Calculated properties

- HfO$_2$ (hafnia) (space group Pca2$_1$, #29), defect pair of N replacing O and an O vacancy defect, charge 0, spin 1/2, on the O site with 3 Hf at a mean 2.10 Å and the O site with 4 Hf at a mean 2.18 Å, about C1 symmetry, nucleus: Hf with 5 O at 2.03 to 2.24 Å and 1 N at 2.07 Å, 3.94 Å from the atom with the most spin: DD-PBE0 on HSE06 geometries (remark: hardly checked against measurements for such a metal; the electron may be partly the host's own; the orbital term is left out, and may be large; the isotropic part lacks core polarization) isotropic component of the ¹⁷⁷Hf hyperfine tensor 30.7 MHz, axial part (A∥ − A$_{iso}$)/2 of the ¹⁷⁷Hf hyperfine tensor 5.86 MHz